With r²SCAN, we obtain for Al2(SeO4)3 (R-3) (at 600 K) a median mean free path of heat-carrying phonons of 7.1 nm, a median phonon group velocity (heat-carrying modes) of 2.8 km s⁻¹ and a median lifetime of heat-carrying phonons of 2.1 ps.
Calculations on HfTiO4 (P1) (at 600 K) with r²SCAN yield a median mean free path of heat-carrying phonons of 16 nm, a median phonon group velocity (heat-carrying modes) of 2.8 km s⁻¹ and a median lifetime of heat-carrying phonons of 5.2 ps.